With r2SCAN+D3(BJ), we obtain for C2H2N2S (space group Pnma) (at 2 GPa) a lowest optical phonon at the zone centre (negative if imaginary) of 32.22 cm⁻¹.

Calculations on RaPb2P2 (space group P-3m1) with PET-MAD-S 1.6 (machine-learned potential) yield a lowest optical phonon at the zone centre (negative if imaginary) of 51.68 cm⁻¹.

With SevenNet-0 (machine-learned potential), we obtain for Ge2Cd2STe3 (space group P4/mmm) a lowest optical phonon at the zone centre (negative if imaginary) of -93.86 cm⁻¹.

With PET-MAD-S 1.6 (machine-learned potential), we obtain for P13C2 (space group R-3m) a lowest optical phonon at the zone centre (negative if imaginary) of -187.4 cm⁻¹.

With PET-OMAD-S (machine-learned potential), we obtain for Nb4Cu3 (space group I4/mmm) a lowest optical phonon at the zone centre (negative if imaginary) of 60.35 cm⁻¹.

Calculations on Sc3BiSe2 (space group Immm) with PET-OMAD-S (machine-learned potential) yield a lowest optical phonon at the zone centre (negative if imaginary) of 49.26 cm⁻¹.

Calculations on Hf4Ni3Co (space group Pmmm) with PET-OMat-S (machine-learned potential) yield a lowest optical phonon at the zone centre (negative if imaginary) of -66.96 cm⁻¹.

With PBEsol, we obtain for ScNbInC (space group P-3m1) a lowest optical phonon at the zone centre (negative if imaginary) of 62.95 cm⁻¹.

With PET-MAD-S 1.6+D3(BJ) (machine-learned potential), we obtain for AuC2N3 (space group Cmcm) a lowest optical phonon at the zone centre (negative if imaginary) of 13.99 cm⁻¹.

With PET-OMat-S (machine-learned potential), we obtain for ZrMoN2 (space group P3m1) a lowest optical phonon at the zone centre (negative if imaginary) of 65.82 cm⁻¹.

With PBEsol, we obtain for CaCu2Sn2 (space group Cmcm) a lowest optical phonon at the zone centre (negative if imaginary) of -33.33 cm⁻¹.

With MACE-MPA-0+D3(BJ) (machine-learned potential), we obtain for In2Sc3AlN6 (space group Pm) a lowest optical phonon at the zone centre (negative if imaginary) of 110.8 cm⁻¹.

With HISS, we obtain for NaBiTi2O6 (space group C2/c) a lowest optical phonon at the zone centre (negative if imaginary) of 35.71 cm⁻¹.

With PET-OMat-S (machine-learned potential), we obtain for NiTi2Te4 (space group C2/m) a lowest optical phonon at the zone centre (negative if imaginary) of 59.00 cm⁻¹.

With CHGNet 0.3.0 (machine-learned potential), we obtain for Gd2CrO6 (space group I-42m) a lowest optical phonon at the zone centre (negative if imaginary) of 59.67 cm⁻¹.

With PET-OMat-S (machine-learned potential), we obtain for Pt5NiSnSi2 (space group I-4m2) a lowest optical phonon at the zone centre (negative if imaginary) of 50.54 cm⁻¹.

With rVV10, we obtain for C3S8 (space group P-1) (at 6 GPa) a lowest optical phonon at the zone centre (negative if imaginary) of 61.44 cm⁻¹.

With PET-OMat-S (machine-learned potential), we obtain for RhCo5 (space group P-62m) a lowest optical phonon at the zone centre (negative if imaginary) of 153.9 cm⁻¹.

With SevenNet-0 (machine-learned potential), we obtain for ScHfAu4Si2 (space group Amm2) (remark: doubtful: it relaxed to a cell whose proportions differ from the given one's by over 8%) a lowest optical phonon at the zone centre (negative if imaginary) of 37.51 cm⁻¹.

With PET-OMAD-S+D3(BJ) (machine-learned potential), we obtain for C20H8S2 (space group P21/c) (at 4.5 GPa) a lowest optical phonon at the zone centre (negative if imaginary) of 66.13 cm⁻¹.

Calculations on C22H15Br2O6P (space group P1) with rVV10 yield a lowest optical phonon at the zone centre (negative if imaginary) of 29.32 cm⁻¹.

With PET-OMat-S (machine-learned potential), we obtain for Ta3W2Ru3 (space group Imm2) a lowest optical phonon at the zone centre (negative if imaginary) of 36.80 cm⁻¹.

Calculations on Ta5W3 (space group Im-3m) with EAM (force field) yield a lowest optical phonon at the zone centre (negative if imaginary) of 84.37 cm⁻¹.

With PET-OMat-S (machine-learned potential), we obtain for B3AlN4 (space group Amm2) a lowest optical phonon at the zone centre (negative if imaginary) of 307.2 cm⁻¹.

With PET-OMAD-S (machine-learned potential), we obtain for MgIn2GeN4 (space group Pmm2) a lowest optical phonon at the zone centre (negative if imaginary) of -328.0 cm⁻¹.

Calculations on Ti3MoC4 (space group R-3m) with PET-MAD-S 1.6 (machine-learned potential) yield a lowest optical phonon at the zone centre (negative if imaginary) of 88.47 cm⁻¹.

Calculations on C5H7F2N5 (space group Pnma) with SevenNet-0+D3(BJ) (machine-learned potential) yield a lowest optical phonon at the zone centre (negative if imaginary) of 21.73 cm⁻¹.

With PET-MAD-S 1.6 (machine-learned potential), we obtain for Hg5ZnSe3Te3 (space group P3m1) a lowest optical phonon at the zone centre (negative if imaginary) of 14.52 cm⁻¹.

With MACE-MPA-0 (machine-learned potential), we obtain for MnFe3PdPt5 (space group Pmm2) (remark: not the ground state) a lowest optical phonon at the zone centre (negative if imaginary) of 42.80 cm⁻¹.

Calculations on Sn2Zr2S7Se (space group P3m1) with PET-OMat-S+D3(BJ) (machine-learned potential) yield a lowest optical phonon at the zone centre (negative if imaginary) of 20.83 cm⁻¹.

With HSE06+D3, we obtain for C2H3P (space group Cmc21) (at 3 GPa) a lowest optical phonon at the zone centre (negative if imaginary) of 93.70 cm⁻¹.

Calculations on NbV2Sn (space group Ama2) with PET-MAD-S 1.6 (machine-learned potential) yield a lowest optical phonon at the zone centre (negative if imaginary) of 73.30 cm⁻¹.